Computed values

r2SCAN meta-GGA run on Au3Cd [Pm-3m] finished: real part ε_1 of the complex permittivity for 633 nm light = -11, imaginary dielectric function ε_2(633 nm) = 4.9
r2SCAN meta-GGA run on MgHf4InC2 (magnesium hafnium indium carbide) [P-6m2] finished: real part ε_1 of the complex permittivity for 633 nm light = 2.9, imaginary dielectric function ε_2(633 nm) = 14
r2SCAN meta-GGA run on Pd8Pt2Bi [C2/m] finished: real part ε_1 of the complex permittivity for 633 nm light = -14, imaginary dielectric function ε_2(633 nm) = 21
r2SCAN meta-GGA run on Mg-Bi compound Mg7Bi [P-6m2] finished: real part ε_1 of the complex permittivity for 633 nm light = -31, imaginary dielectric function ε_2(633 nm) = 26
r2SCAN meta-GGA run on Y-Cu-In compound Y2Cu7In3 [P2/m] finished: real part ε_1 of the complex permittivity for 633 nm light = -5.4, imaginary dielectric function ε_2(633 nm) = 9.2
r2SCAN meta-GGA run on Ru2GaGe (ruthenium gallium germanide) [Fm-3m] finished: real part ε_1 of the complex permittivity for 633 nm light = 7.1, imaginary dielectric function ε_2(633 nm) = 7.8
r2SCAN meta-GGA run on YIr3P [I4mm] finished: real part ε_1 of the complex permittivity for 633 nm light = -2.6, imaginary dielectric function ε_2(633 nm) = 21
r2SCAN meta-GGA run on Zr-Al-Sn compound Zr2AlSn3 [Amm2] finished: real part ε_1 of the complex permittivity for 633 nm light = 9.6, imaginary dielectric function ε_2(633 nm) = 24
r2SCAN meta-GGA run on Zr-Ni-Pt compound ZrNiPt [Cmcm] finished: real part ε_1 of the complex permittivity for 633 nm light = -2.0, imaginary dielectric function ε_2(633 nm) = 28
r2SCAN meta-GGA run on Ba-Au-In compound BaAu4In6 [P-6m2] finished: real part ε_1 of the complex permittivity for 633 nm light = -18, imaginary dielectric function ε_2(633 nm) = 21
r2SCAN meta-GGA run on Au7ZnAl2 [I4/mmm] finished: real part ε_1 of the complex permittivity for 633 nm light = -21, imaginary dielectric function ε_2(633 nm) = 8.6
r2SCAN meta-GGA run on Ba-Ca-Pt compound Ba2CaPt9 [R-3m] finished: real part ε_1 of the complex permittivity for 633 nm light = -5.7, imaginary dielectric function ε_2(633 nm) = 22